DFT results

Task: estimate the r2SCAN result for CsHoSe2O8 (P-3).
Answer: electrons per atom (filled shells, O 2p) 4.9 and band centre from the valence band top (filled shells, O 2p) -1.82 eV

Q: What does r2SCAN give for In5Ir (Pmma)?
A: The states at the Fermi level per eV per atom of its element (Ir 5d) is 0.35, the states at the Fermi level per eV per atom of its element (In 5s) is 0.079 and the states at the Fermi level per eV per atom of its element (In 5p) is 0.23.

Q: What does r2SCAN give for Y6SbP2S3 (C2/m)?
A: The field gradient Vzz (Sb) is 1.32 ×10²¹ V/m², the field gradient's asymmetry (Sb) is 0.64, the quadrupole coupling size (Sb) is 17.4 MHz, the highest NQR line (Sb) is 4.88 MHz, the field gradient Vzz (P) is 0.72 ×10²¹ V/m² and the field gradient's asymmetry (P) is 0.23.

Task: estimate the r2SCAN result for YSc2Cu4Si4 (Immm).
Answer: absorption of a small sphere in water (400 to 700 nm) 12 μm²/μm³ and absorption of a small sphere in water (700 to 1350 nm) 5.0 μm²/μm³

Q: What does r2SCAN give for Sn4Sc10N3 (I4/mmm)?
A: The states at the Fermi level is 0.59 per eV per atom.

Q: What does r2SCAN give for PbAlIrO6 (P-31c)?
A: The field gradient Vzz (Pb) is -7.31 ×10²¹ V/m², the field gradient's asymmetry (Pb) is 0.00, the field gradient Vzz (Al) is 0.40 ×10²¹ V/m², the field gradient's asymmetry (Al) is 0.00, the quadrupole coupling size (Al) is 1.41 MHz and the highest NQR line (Al) is 0.423 MHz.

Q: What does r2SCAN give for In3Ca4Si (Pmm2)?
A: The plasma frequency is 3.47 eV, the rms Fermi velocity is 5.18 ×10⁵ m/s, the resistivity times mean free path is 24.0 ×10⁻¹⁶ Ω m², the lowest plasma frequency is 1.28 eV, the highest plasma frequency is 5.08 eV and the resistivity times mean free path along best axis is 13.0 ×10⁻¹⁶ Ω m².

Task: estimate the r2SCAN result for ZrMg4Sc5 (P4/mmm).
Answer: plasma frequency 2.18 eV, rms Fermi velocity 2.09 ×10⁵ m/s, resistivity times mean free path 25.2 ×10⁻¹⁶ Ω m², lowest plasma frequency 1.49 eV, highest plasma frequency 2.45 eV and resistivity times mean free path along best axis 20.0 ×10⁻¹⁶ Ω m²

Task: estimate the HSE06 result for AlScTeO6 (P-31c).
Answer: computed band gap 5.29 eV

Q: What does r2SCAN shifted to the HSE06 gap give for ZnCaCl4 (I41/a)?
A: The refractive index at long wavelengths is 1.78, the electronic permittivity is 3.19, the refractive index at 589 nm is 1.81, the birefringence at long wavelengths is 0.025, the birefringence at 589 nm is 0.027 and the Abbe number is 42.

Task: estimate the r2SCAN+rVV10 result for TlAuI3 (C2/m).
Answer: electron mass (along c) 0.17 m_e, electron mass (along b) 0.40 m_e and electron mass (normal to the bc plane) 25 m_e

Q: What does r2SCAN give for RhRu2Y3 (P4/mmm)?
A: The plasma frequency is 5.66 eV, the rms Fermi velocity is 6.94 ×10⁵ m/s, the resistivity times mean free path is 11.2 ×10⁻¹⁶ Ω m², the lowest plasma frequency is 5.48 eV, the highest plasma frequency is 5.75 eV and the resistivity times mean free path along best axis is 10.4 ×10⁻¹⁶ Ω m².